{"compound": "Ni-Al compound NiAl", "space_group": "Pm3̄m", "system": "Zn_Ni defect, chemical potentials bounded by the elemental phases or spontaneous vacancy formation, competing compounds not considered", "method": "optB86b-vdW on r2SCAN geometries", "remark": "not checked against measurements", "solution energy of Zn under Ni-rich conditions, relative to bulk Zn [eV]": 1.45, "solution energy of Zn under Al-rich conditions, relative to bulk Zn [eV]": 0.38}
{"compound": "titanium nitride (Ti₂N)", "space_group": "P4₂/mnm", "system": "C trapped at a vacancy of N, C coordination: 6 Ti, incl. E_f(V_N) vs. elemental N, C source: CH₄, H₂ released", "method": "r2SCAN meta-GGA", "remark": "not checked against measurements", "solution energy without ZPE correction [eV]": 3.27, "ZPE-corrected solution energy [eV]": 2.71}
{"compound": "extra Sn atom in OSG (SiCOH) in which one quarter of the bridges are CH₂", "system": "charge state +1, EF at midgap, averaged over the lowest-energy site of each cell", "method": "r2SCAN+rVV10 on r2SCAN geometries", "remark": "not checked against measurements; the glass is a bond-switching model", "solution energy relative to bulk Sn [eV]": 2.48, "solution energy with a gas-phase Sn atom as reference [eV]": -0.91}
{"compound": "ScAl", "space_group": "Pm-3m", "system": "interstitial O, most stable site, O next to 2 Al and 4 Sc, O taken from O2 gas", "method": "r2SCAN meta-GGA", "remark": "not checked against measurements", "solution energy without ZPE correction [eV]": -4.93, "ZPE-corrected solution energy [eV]": -4.90}